Simulation summary

Formula; Symmetry; Case; Theory; Remark; Result
a free-standing (-111) film of 5 cation layers cut from monoclinic (P21/c) HfO2; -; with 1 H2O taken up on each face per 44 Å² cell; one-shot HSE06 on r2SCAN+rVV10 orbitals and geometries; the same calculation in r2SCAN+rVV10 missed its lab check; "surface energy (mean of both faces, relative to the crystal and free H2O at 0 K) 0.7 J/m^2; adsorption energy per H2O relative to the bare film (negative if favorable) -1.284 eV"
dissociation of adsorbed cyclo[CH(O)CHCHCHCH] into adsorbed Cp and O on Mo(111); -; -; harmonic transition-state theory on rev-vdW-DF2; this method missed its lab check on barriers; "log10 of the forward rate constant in s⁻¹ at 200 °C 10.6; log10 of the forward rate constant in s⁻¹ at 300 °C 11.1; log10 of the forward rate constant in s⁻¹ at 400 °C 11.5; log10 of the reverse rate constant in s⁻¹ at 300 °C, per site at unit coverages -2.2"
Al-substituted polar orthorhombic HfO2 with Al on 12.5% of cation sites and 3.12% of the O sites vacant to compensate it; -; (001) epitaxial film, +2% biaxial strain, alloy modeled by one Hf28Al4O62 SQS; GGA-PBEsol; "not checked against measurements; a more distorted form of the stress-free polar phase is lower"; "cell length a 5.348 Å; unit-cell edge b 5.076 Å; c-axis length 4.974 Å"
amorphous mixed oxide of indium, gallium and zinc in the atomic proportions 2:1:2; -; In atom (bonded to 6 O at 2.10 to 2.29 Å), quenched structure 4, no defects; r²SCAN; "such values missed their lab check, which had only other elements; a learned potential made the glass"; "¹¹⁵In quadrupolar coupling constant C_Q -112 MHz; asymmetry parameter η of the electric field gradient tensor 0.60"
the aqueous cleavage of the Ga-O bond of Ga(OH)2(H2O)-OGa(OH)2(H2O) (a cluster model of Ga2O3) by H3PO4; -; 3 further explicit waters, etchant at 1 mol/L, a path on which the metal first binds the new group; ωB97M-V/SMD//B3LYP-D4; "this method missed its lab check; includes the metal's uptake of water; the metal may hold too few waters; forms with a further bridge, which can be much lower, were left out"; "reactant-complex free energy at 25 °C, referenced to the free reactants -6.0 kJ mol⁻¹; free energy of the Ga–O bond-forming transition state TS1 relative to the isolated reactants at 25 °C 5.4 kJ mol⁻¹; G_rel of the intermediate after coordination of a new non-water ligand to the metal and before bond cleavage (25 °C, reference: separated reactants) -43.8 kJ mol⁻¹; ΔG of TS2 vs. separated reactants (Ga–O cleavage, 25 °C) -8.7 kJ mol⁻¹; relative free energy of the product complex (PC) at 25 °C, with the sum of the isolated reactants set to zero -23.2 kJ mol⁻¹"
(101) surface of α-cristobalite SiO2 with a single-silanol density of 4.9 nm⁻²; -; "C atom (in a molecule with no bond to the surface; bonded to 2 C and Si) of intact adsorbed SiPh(OMe)3, surface coverage 0.61 nm⁻²"; r2SCAN ΔSCF on r2SCAN+rVV10 geometries; not checked against measurements; "core-level C 1s binding-energy shift (relative to C bonded to 2 C and Si in gaseous SiPh(OMe)3) 0.78 eV; initial-state part of the C 1s shift (relative to C bonded to 2 C and Si in gaseous SiPh(OMe)3) 1.29 eV; final-state (screening) part of the C 1s shift (relative to C bonded to 2 C and Si in gaseous SiPh(OMe)3) -0.51 eV"
amorphous phase of InGaZnO4 (3 K/ps quench); -; "O atom (bonded to 1 In, 1 Ga and 2 Zn; 3.16 Å from the defect) at an O vacancy (charge 0; the missing O was bonded to 2 In, 1 Ga and 1 Zn; nearest metals Ga at 1.5 Å, Zn at 1.8 Å, In at 2.0 Å, In at 2.5 Å and Zn at 3.3 Å)"; LAK on r2SCAN geometries; "such values missed their lab check; a learned potential made the glass"; ¹⁷O quadrupolar coupling constant C_Q 2.66 MHz
AlMe2(OiPr) adsorbed on hydroxylated wurtzite ZnO(10-10), with 3.0 terminal OH, 3.0 bridging OH and 3.0 H2O per nm²; -; adsorbed as the whole molecule, 0.75 per square nanometre; ωB97M-V//r2SCAN+rVV10; "not checked against measurements; counts from the monomer, though the vapour can be largely dimers"; adsorption energy, negative when adsorption is favourable -2.18 eV
gas-phase reaction AlH2(iPr-amd) → AlH(CH3CH(CH3)NC(CH2)NCH(CH3)CH3) + H2; -; iPr-amd: N,N'-diisopropylacetamidinate; CCSD(T)//PBE0-D3(BJ); the same calculation in ωB97M-V missed its lab check on main-group barriers; activation enthalpy of an individual reaction step at 298 K 214.8 kJ mol⁻¹
electron-induced loss of a singly charged chlorine cation from gas-phase GaClBr leaving neutral GaBr and 2 free electrons; -; -; PBE0-D3(BJ)//ωB97X-D3(BJ); not checked against measurements; thermochemical threshold at 0 K 15.14 eV
the gas-phase abstraction Co(tmeda)Cl2 + H → Co(tmeda)Cl + HCl; -; tmeda: tetramethylethylenediamine; PW6B95-D3(BJ)//ωB97X-D3(BJ); the same calculation in ωB97M-V missed its lab check on transition metals' reaction enthalpies; ΔHr(T = 298 K) -17.1 kJ mol⁻¹
surface reaction Ir(acac)3(ads) → Ir(acac)2(ads) + acac(ads) on Ir(111) at an initial O coverage of 5.0 nm⁻²; -; 1.61 nm² cell, acac: acetylacetonate; rev-vdW-DF2; "this method missed its lab check on clean surfaces' barriers; any barrier to entering the layer is left out; DFT didn't follow the whole path"; ETS relative to the gas-phase reactant -0.42 eV
reaction 4/3 AlH3(N(CH3)3)(g) + 1/2 [RuCl4]2(g) → Ru(s) + 4/3 AlCl3(g) + 4/3 N(CH3)3(g) + 2 H2(g); -; -; optB88-vdW//rev-vdW-DF2; this method missed its lab check, putting depositions too far uphill; "electronic energy of reaction -5.16 eV; thermodynamic driving force as ΔG of reaction at 200 °C, each gas at 1 bar -6.97 eV; thermodynamic driving force as ΔG of reaction at 300 °C, each gas at 1 bar -7.32 eV; thermodynamic driving force as ΔG of reaction at 400 °C, each gas at 1 bar -7.67 eV"
reaction H2* → 2 H* on Si-terminated ZrSi2(021) (axes c < a < b); -; -; harmonic transition-state theory on r2SCAN+rVV10//rev-vdW-DF2; the same calculation in rev-vdW-DF2 missed its lab check on barriers; "log10 of the forward rate constant in s⁻¹ at 200 °C 10.7; log10 of the forward rate constant in s⁻¹ at 300 °C 11.1; log10 of the forward rate constant in s⁻¹ at 400 °C 11.3; log10 of the reverse rate constant in s⁻¹ at 300 °C, per site at unit coverages 1.0; log10 of the reaction probability per gas-surface collision at 300 °C -2.7"
monoclinic Hf0.5Zr0.5O2, space group P21/c, doped with yttrium (6.25% of cation sites) and containing 1.56% compensating oxygen vacancies; -; coherent with the (111) plane of the polar phase at 0% biaxial strain, in its own most stable orientation, one SQS supercell (Hf15Zr15Y2O63); r2SCAN+rVV10; the monoclinic phase is strongly distorted; "V/N_cation 35.36 Å3; σ∥ (mean in-plane stress, tensile positive) 3.6 GPa"
clean Ge(001)-2x1 with its in-plane lattice constant changed by −1.5%; -; "reaction Ge2H6(g) → GeH3* + GeH3* (dissociative adsorption; the two halves go to facing atoms of two dimer rows) at whichever two nearby dimer atoms give the lowest path (bare Ge and bare Ge), 2.48 nm² supercell"; transition-state theory on HSE06-D3(BJ)//r2SCAN+rVV10; "r2SCAN+rVV10 missed its lab check on barriers; a lower path may exist"; "log10 of the reaction rate per free site in s⁻¹ from the gas at 1 Torr and 300 °C 2.6; log10 of the reaction rate per free site in s⁻¹ from the gas at 1 Torr and 400 °C 2.4; log10 of the reaction rate per free site in s⁻¹ from the gas at 1 Torr and 500 °C 2.3; log10(k/s⁻¹) from the adsorbed state at 300 °C 7.3; log10(k/s⁻¹) from the adsorbed state at 400 °C 8.0; log10(k/s⁻¹) from the adsorbed state at 500 °C 8.6"
amorphous Si2N2O; -; reaction Si-N + HBr → Si-Br + H-N of one molecule with one Si-N bond, at one 1.87 Å bond picked for a low product, with the attacked Si bonded to 1 O and 3 N, and the leaving N to 3 Si at angles of 89° and 153° to the bond, at the transition state; r2SCAN+rVV10; a learned potential made the glass; "partial-Hessian imaginary frequency (remaining host atoms fixed) 961 1/cm; leaving-group distance d(Si–N_lg) at the attacked Si 2.07 Å; distance between the attacked Si and the Br of the molecule 2.68 Å; distance d(Br–H) between the molecule's Br and the H being transferred 1.67 Å; distance of the transferred hydrogen atom from the leaving nitrogen atom 1.59 Å"
lutetium-doped AlN, hexagonal BN-like polymorph with planarity enforced, 50% cation-site doping; -; zero external stress, random alloy modelled by one Al24Lu24N48 SQS; r²SCAN; not checked against measurements; energy above the wurtzite phase 116.5 meV per formula unit
O-vacancy defect near the interface between SiO2 and Si(001); -; 5.9 Å into the amorphous SiO2 from interface 1, total charge 0, reaction: Si-Si + HF → Si-F + H-Si; r²SCAN; "one path at one site in one model; not checked against measurements"; "forward energy barrier 0.65 eV; reverse reaction barrier 2.61 eV; ΔE_rxn -1.96 eV"
Cu8BaAs4; I4/m; DFT-r2SCAN optimised crystal structure; r2SCAN + Boltzmann transport with a constant relaxation time; "this method missed its lab check on Hall coefficients for a constant mean free path; so anisotropic that a polycrystal's value can lie far from the mean"; "ordinary RH at 295 K (H ∥ a, low-field limit, negative if electron-like) 4.84 ×10⁻¹⁰ m³/C; 295 K low-field ordinary Hall coefficient (B along c, electrons negative, holes positive) 10.9 ×10⁻¹⁰ m³/C; direction-averaged ordinary low-field Hall coefficient RH at 295 K (negative for electrons) 6.85 ×10⁻¹⁰ m³/C"
Ti4O7; P-1; -; optB88-vdW//rev-vdW-DF2; "not checked against measurements; open d shells are described poorly without a U"; harmonic formation enthalpy at 298 K relative to solid Ti and gaseous O2 at 1 bar -3.249 eV per atom
the reaction AlH2I* → AlHI* + H* on Al/Ni-terminated NiAl(110); -; -; harmonic transition-state theory on optB88-vdW//rev-vdW-DF2; the same calculation in rev-vdW-DF2 missed its lab check on barriers; "log10 of the forward rate constant in s⁻¹ at 200 °C 13.0; log10 of the forward rate constant in s⁻¹ at 300 °C 13.1; log10 of the forward rate constant in s⁻¹ at 400 °C 13.1; log10 of the reverse rate constant in s⁻¹ at 300 °C, per site at unit coverages 11.2; log10 of the reaction probability per gas-surface collision at 300 °C 0.0"
a vacancy of S beside a vacancy of S in the same plane in free-standing monolayer 1T-PtS2; -; -; r2SCAN+rVV10; not checked against measurements; E_bind (positive if bound) for neutral pair from neutral constituents -0.03 eV
AlAu; P2_1/m; missing gold atom, β = 92°; PBEsol + transition-state theory with r2SCAN vibrations; "the same calculation in r2SCAN missed its lab check on diffusion in compounds; a lower path may exist; the path runs obliquely to this direction"; log10 of the defect diffusion coefficient Dd in cm²/s at 300 °C across (001) -12.7